Computed values

| Compound | Space group | System | Method | Remark | Result |
|---|---|---|---|---|---|
| TiRu2Ni | P4/mmm | using the WRu2Ni cell parameters | MACE-MPA-0 (machine-learned potential) | - | C44 125.0 GPa; Poisson's ratio from the Hill-averaged bulk and shear moduli 0.344; polycrystalline longitudinal sound velocity 5.199 km/s; polycrystalline shear wave velocity 2.536 km/s; elastic Debye temperature θ_D 356.0 K |
| TiVGe | I4/mmm | - | MACE-MPA-0 (machine-learned potential) | - | C44 78.07 GPa; Poisson's ratio from the Hill-averaged bulk and shear moduli 0.283; polycrystalline longitudinal sound velocity 6.359 km/s; polycrystalline shear wave velocity 3.500 km/s; elastic Debye temperature θ_D 469.5 K |
| Ir12Co2Ni | I4/m | - | PET-OMat-S (machine-learned potential) | - | C44 213.1 GPa; Poisson's ratio from the Hill-averaged bulk and shear moduli 0.249; polycrystalline longitudinal sound velocity 5.172 km/s; polycrystalline shear wave velocity 2.990 km/s; elastic Debye temperature θ_D 411.7 K |
| MgPdGa | I4mm | - | PET-OMat-S (machine-learned potential) | - | C44 62.61 GPa; Poisson's ratio from the Hill-averaged bulk and shear moduli 0.314 |
| ScAl3S4F4 | P3m1 | - | SevenNet-0+D3(BJ) (machine-learned potential) | - | C44 9.03 GPa; Poisson's ratio from the Hill-averaged bulk and shear moduli 0.299 |
| Hf4Ru5Li | P4/mmm | - | DFT-PBEsol | - | C44 51.97 GPa; Poisson's ratio from the Hill-averaged bulk and shear moduli 0.318; polycrystalline longitudinal sound velocity 4.729 km/s; polycrystalline shear wave velocity 2.442 km/s; elastic Debye temperature θ_D 324.9 K |
| FeCoF6 | R-3 | - | CHGNet 0.3.0 (machine-learned potential) | - | C44 28.17 GPa; Poisson's ratio from the Hill-averaged bulk and shear moduli 0.209; polycrystalline longitudinal sound velocity 4.025 km/s; polycrystalline shear wave velocity 2.441 km/s; elastic Debye temperature θ_D 341.0 K |
| CoPtPdNi5 | P4/mmm | - | EAM (force field) | - | C44 93.89 GPa; Poisson's ratio from the Hill-averaged bulk and shear moduli 0.351; polycrystalline longitudinal sound velocity 4.739 km/s; polycrystalline shear wave velocity 2.269 km/s; elastic Debye temperature θ_D 333.4 K |
| Ni3Co4Pt3 | P3m1 | - | EAM (force field) | - | C44 56.15 GPa; Poisson's ratio from the Hill-averaged bulk and shear moduli 0.364; polycrystalline longitudinal sound velocity 4.356 km/s; polycrystalline shear wave velocity 2.014 km/s; elastic Debye temperature θ_D 294.4 K |
| WO2 | Fm-3m | - | DFT-r2SCAN | - | C44 86.07 GPa; Poisson's ratio from the Hill-averaged bulk and shear moduli 0.459 |
| Zn4InGaO7 | P6_3/mmc | - | MACE-MPA-0+D3(BJ) (machine-learned potential) | - | C44 41.94 GPa; Poisson's ratio from the Hill-averaged bulk and shear moduli 0.354; polycrystalline longitudinal sound velocity 5.916 km/s; polycrystalline shear wave velocity 2.813 km/s; elastic Debye temperature θ_D 410.3 K |
| Co4Pd | R-3m | - | MACE-MPA-0 (machine-learned potential) | - | C44 79.54 GPa; Poisson's ratio from the Hill-averaged bulk and shear moduli 0.285; polycrystalline longitudinal sound velocity 5.707 km/s; polycrystalline shear wave velocity 3.131 km/s; elastic Debye temperature θ_D 453.9 K |
| CaRu2BGe2 | P4/mmm | - | PET-OMAD-S (machine-learned potential) | - | C44 56.23 GPa; Poisson's ratio from the Hill-averaged bulk and shear moduli 0.237; polycrystalline longitudinal sound velocity 6.033 km/s; polycrystalline shear wave velocity 3.542 km/s; elastic Debye temperature θ_D 468.9 K |
| SrIn2 | P6/mmm | - | PET-OMAD-S (machine-learned potential) | - | C44 26.98 GPa; Poisson's ratio from the Hill-averaged bulk and shear moduli 0.257; polycrystalline longitudinal sound velocity 2.850 km/s; polycrystalline shear wave velocity 1.630 km/s; elastic Debye temperature θ_D 175.7 K |
| NaInS2 | I-42d | - | PET-OMat-S (machine-learned potential) | - | C44 17.01 GPa; Poisson's ratio from the Hill-averaged bulk and shear moduli 0.356; polycrystalline longitudinal sound velocity 3.810 km/s; polycrystalline shear wave velocity 1.801 km/s; elastic Debye temperature θ_D 199.7 K |
| LiAgPbN2 | P-4m2 | - | DFT (LDA) | - | C44 30.29 GPa; Poisson's ratio from the Hill-averaged bulk and shear moduli 0.334; polycrystalline longitudinal sound velocity 4.216 km/s; polycrystalline shear wave velocity 2.104 km/s; elastic Debye temperature θ_D 287.8 K |
| In2HfC | P6_3/mmc | - | PET-OMAD-S (machine-learned potential) | doubtful: it relaxed to a cell whose proportions differ from the given one's by over 8% | C44 48.20 GPa; Poisson's ratio from the Hill-averaged bulk and shear moduli 0.299; polycrystalline longitudinal sound velocity 4.083 km/s; polycrystalline shear wave velocity 2.188 km/s; elastic Debye temperature θ_D 276.8 K |
| PbZn3Te4 | I-42m | - | DFT-PBEsol | - | C44 -2.33 GPa |
| Mn6CoNi3 | P4mm | - | MEAM (force field) | - | C44 66.80 GPa; Poisson's ratio from the Hill-averaged bulk and shear moduli 0.342; polycrystalline longitudinal sound velocity 5.394 km/s; polycrystalline shear wave velocity 2.642 km/s; elastic Debye temperature θ_D 387.9 K |
| Mg3RuPd2Pb3 | P-62m | - | PET-OMAD-S (machine-learned potential) | - | C44 36.07 GPa; Poisson's ratio from the Hill-averaged bulk and shear moduli 0.346; polycrystalline longitudinal sound velocity 3.604 km/s; polycrystalline shear wave velocity 1.748 km/s; elastic Debye temperature θ_D 217.8 K |
| Cd2Hg2SSe3 | P3m1 | - | DFT-PBEsol | - | C44 12.23 GPa; Poisson's ratio from the Hill-averaged bulk and shear moduli 0.376; polycrystalline longitudinal sound velocity 3.291 km/s; polycrystalline shear wave velocity 1.468 km/s; elastic Debye temperature θ_D 162.9 K |
| CaAu4Bi4 | I4/m | - | PET-OMat-S (machine-learned potential) | - | C44 3.28 GPa; Poisson's ratio from the Hill-averaged bulk and shear moduli 0.422; polycrystalline longitudinal sound velocity 2.109 km/s; polycrystalline shear wave velocity 0.775 km/s; elastic Debye temperature θ_D 86.83 K |
| MgYAg2 | P6_3/mmc | - | MACE-MPA-0 (machine-learned potential) | - | C44 28.36 GPa; Poisson's ratio from the Hill-averaged bulk and shear moduli 0.304; polycrystalline longitudinal sound velocity 4.097 km/s; polycrystalline shear wave velocity 2.174 km/s; elastic Debye temperature θ_D 256.8 K |
| CaNi2GeSi | P4/nmm | - | HISS | - | C44 61.19 GPa; Poisson's ratio from the Hill-averaged bulk and shear moduli 0.296; polycrystalline longitudinal sound velocity 5.836 km/s; polycrystalline shear wave velocity 3.143 km/s; elastic Debye temperature θ_D 420.3 K |